Computed values

We ran r²SCAN on Y2ZrN2 (Immm) and found that its elastic shear modulus is 68 GPa and its Young's modulus (Y) is 173 GPa.
We ran r²SCAN on orthorhombic LaTeI (#62) and found that its elastic shear modulus is 15 GPa and its Young's modulus (Y) is 40 GPa.
When orthorhombic Nb2C (#60) is calculated with r²SCAN, the elastic shear modulus is 118 GPa and the Young's modulus (Y) is 305 GPa.
When monoclinic Zr2Fe2Ni5 (#12) is calculated with r²SCAN, the elastic shear modulus is 67 GPa and the Young's modulus (Y) is 180 GPa.